DFT results

Zr3N4 (#166), oxygen replacing nitrogen (ON) (3-fold site), 1/28 substitution
functional: r2SCAN
substitutional energy: -1.89 eV

ScVAu4 (#123), zinc replacing gold (Zn_Au) (next to 5 Au, 4 Sc and 1 V), 1/16 substitution
functional: PBEsol
substitutional energy: 0.59 eV

Ca2SnO4 (#55), cadmium replacing tin (CdSn), 1/4 substitution
functional: r2SCAN+D3(BJ)-ATM
substitutional energy: 5.32 eV

Sr5Ca2 (#12), barium replacing calcium (BaCa), 1/8 substitution
functional: r2SCAN+D3(BJ)-ATM
remark: doubtful: it includes the strain energy of another functional's geometry
substitutional energy: 0.04 eV

Mo4Cr3 (#139), antimony replacing chromium (SbCr) (8-fold site), 1/15 substitution
functional: PET-OMat-S (machine-learned potential)
substitutional energy: 1.38 eV

Al6N3P2As (Pm), Te substituting for As, 1 in 4
functional: LDA
remark: doubtful: it includes the strain energy of another functional's geometry
substitutional energy: 1.17 eV

Pt5S4Se3Te3 (#1), phosphorus replacing sulfur (PS) (site 4 of 4), 1/8 substitution
functional: r2SCAN+D3(BJ)
substitutional energy: 0.49 eV

cotunnite HfO2 (Pnma), Cu substituting for Hf, 1 in 16
functional: r2SCAN+D3(BJ)-ATM
remark: doubtful
substitutional energy: 11.93 eV

ordered Mg0.2Hg0.8Te (#8), gallium replacing mercury (GaHg) (site 3 of 4), 1/12 substitution
functional: r2SCAN
remark: doubtful
substitutional energy: 0.01 eV

CaMg5Ga2 (#71), cadmium replacing gallium (CdGa), 1/6 substitution
functional: r2SCAN
substitutional energy: 0.46 eV

VB2 (P-3m1), Te substituting for B, 1 in 36
functional: PBEsol
substitutional energy: 11.52 eV

Ge7S3SeTe3 (#1), carbon replacing germanium (CGe) (site 3 of 7), 1/14 substitution
functional: PBEsol
substitutional energy: 3.99 eV